Computed values

compound	space group	system	theory	remark	erbium–carbon distance for the 4 closest carbon neighbors [angstrom]	Er–C bond-stretching force constant (4 nearest C neighbours) [eV/Å²]
3C-SiC	F-43m	Er on Si's site, charge -1	r2SCAN	-	2.19	13.0
diamond (C)	-	Er substitutional, charge state -1	PBEsol	from a small supercell, whose images affect the defect strongly	1.97	33.3